DFT results

We ran r2SCAN ΔSCF on r2SCAN+rVV10 geometries on a surface Ti atom (bonded to 5 O, and to N of the adsorbate; 0.8 Å below the adsorbate-free surface's top heavy atom) beside intact adsorbed aniline on bare anatase TiO2(101) (coverage 0.86 per nm²) (remark: its calibration, in a metal, may not carry over; less sure, as electrons probably drifted into a level that the hole pulls down; less sure for a transition metal in a compound) and found that its core-level Ti 2p3/2 binding energy (from the vacuum level of the adsorbate-free surface, calibrated to one measured line) is 463.23 eV.